[PBE0-D3(BJ) on r²SCAN+rVV10 geometries] amorphous La2Si2O7, reaction Si-O + H2S → Si-SH + H-O of one molecule with one Si-O bond, at one 1.61 Å bond picked for a low transition state, with the attacked Si bonded to 4 O, and the leaving O to 1 Si and 2 La at angles of 99° and 109° to the bond (remark: a learned potential made the glass): theoretical Eg (Γ point, unreacted cell without the molecule) = 6.96 eV, theoretical Eg (supercell, Γ, pre-reaction complex) = 6.91 eV
[LAK on r²SCAN geometries] amorphous In-Ga-Zn oxide (In:Ga:Zn = 3:1:1), O atom (bonded to 1 In and 2 Ga; 3.44 Å from the defect) at interstitial H (charge +1; as a hydroxyl; nearest metals In at 2.5 Å, Ga at 2.6 Å, Zn at 2.6 Å, In at 2.6 Å and In at 2.7 Å) (remark: such values missed their lab check; a learned potential made the glass): C_Q(¹⁷O) = 5.01 MHz
[r²SCAN molecular dynamics] GaSb (F4̄3m), lattice Ga atom given an initial recoil energy, bonded to 4 Sb, 144-atom cell at 0 K, kicked about 3° off [-1-1-1], 68° from pointing at a bonded neighbour, on a line that passes 2.3 Å from the Sb atom 4.5 Å ahead, one trajectory after a recoil of 6.31 eV: instantaneous KE of the primary recoil (t = 58.81 fs) = 3.11 eV, instantaneous KE of the primary recoil (t = 88.66 fs) = 1.80 eV, instantaneous KE of the primary recoil (t = 132.8 fs) = 0.46 eV, instantaneous KE of the primary recoil (t = 192.8 fs) = 0.07 eV, instantaneous KE of the primary recoil (t = 290.3 fs) = 0.02 eV, instantaneous KE of the primary recoil (t = 440.3 fs) = 0.41 eV
[RPBE] asymmetric 61.9° grain boundary (1 -5 5)/(-7 -1 1) (Σ17) in bcc Ta (remark: not checked against measurements; may depend on the cell's size): GBE = 1.26 J/m2
[LDA + Kubo-Greenwood on PBEsol geometries] Zr4Al3 (P6/mmm), randomly placed Zr vacancies, 6.2 per 100 lattice sites, or 11% of the Zr sites, begun with parallel moments, atoms at rest, averaged over directions (remark: many defects may have changed form on relaxing; relaxed without spin): spin-up residual resistivity (spin parallel to the initial moments) = 240 micro-ohm cm, residual electrical resistivity of the down-spin subband alone (initial moments taken as spin up) = 240 micro-ohm cm
[harmonic transition-state theory on RPBE//rev-vdW-DF2] the reaction AlH(CH3)2* + CuCl* → AlH(CH3)2Cl* + Cu* on Al/Cu-terminated θ-CuAl2(101) (remark: further bonds break past the saddle): base-10 logarithm of the per-site forward rate constant in s⁻¹ at 200 °C and unit coverages = 9.5, base-10 logarithm of the per-site forward rate constant in s⁻¹ at 300 °C and unit coverages = 10.0, base-10 logarithm of the per-site forward rate constant in s⁻¹ at 400 °C and unit coverages = 10.3
[HSE06 on r²SCAN+rVV10 geometries] antipolar orthorhombic (Pbca) Hf0.5Zr0.5O2 with Gd on 6.25% of the cation sites and compensating vacancies on 1.56% of the O sites, clamped to the polar phase's (001) plane at +2% biaxial strain, in its own lowest orientation, one quasi-random Hf15Zr15Gd2O63 cell (remark: not checked against measurements; 4f levels left out): top of the occupied states relative to that of the polar orthorhombic Pca2_1 film, anion-aligned = -0.06 eV, conduction band edge relative to that of the polar Pca21 film, with levels aligned at the anions = 0.15 eV
[r2SCAN] theta-Al₂O₃, Hf-on-Al substitution complexed with an O-site vacancy, in its lowest form at each charge (remark: the supercell may bias an open shell's anisotropy; not checked against measurements): formation energy sensitivity to equibiaxial tensile strain in the (001) plane for the defect with charge 0, ∂E_form/∂ε = -156 meV/%, dE_f/dε (uniaxial stress ∥ [100], tensile ε > 0, q = 0) = -6 meV/%
[HSE06] c-Si, substitutional Au complexed with a vanadium interstitial, charge +1, spin 1/2, about C2v symmetry, nucleus: Au with 4 Si at 2.40 to 2.46 Å and 1 V at 2.75 Å, part of the defect, 2.75 Å from the atom with the most spin (remark: transition-metal guests' couplings missed their lab check; the ground state is unsure; may be spin-contaminated; rough, as it's sensitive to the k-mesh; the orbital term is left out, and may be large): principal component of the ¹⁹⁷Au HFC tensor with the smallest absolute value = 26.5 MHz, A(¹⁹⁷Au) principal value (second largest in magnitude) = 50.7 MHz, principal component of the ¹⁹⁷Au HFC tensor with the largest absolute value = 73.2 MHz, core-polarization contribution to the isotropic ¹⁹⁷Au hyperfine coupling = 4.30 MHz
[r²SCAN on HSE06 geometries] MgO (Fm3̄m), N-on-O substitution complexed with a H interstitial, charge -1, spin 1/2, about Cs symmetry, nucleus: O with 1 H at 1.91 Å and 6 Mg at 2.02 to 2.26 Å, 1.91 Å from the atom with the most spin, mean of 2 alike (remark: this charge is never the stable one; the sign means little, as η is near 1): nuclear quadrupole coupling constant of ¹⁷O = 0.70 MHz
[PBE0-D3(BJ)//ωB97X-D3(BJ)] gas-phase dissociative electron attachment e⁻ + MoCl4(thf)2 → MoCl3(thf)2⁻ + Cl, thf: tetrahydrofuran (remark: not checked against measurements): minimum energy thermochemically required for the reaction at 0 K = 1.54 eV
[r²SCAN on r²SCAN+rVV10 geometries] pristine iridium (111) substrate, surface Ir atom (bonded to 9 Ir, and to O of the adsorbate; level with the adsorbate-free surface's top heavy atom) beside intact adsorbed WOCl4, coverage 0.98 per nm² (remark: partly dissociated, with a bond stretched by over 18%; at best metastable, as a reacted form is lower): ground-state Bader charge of Ir = 0.13 e, final-state Bader charge of Ir, including the core-hole charge = -0.03 e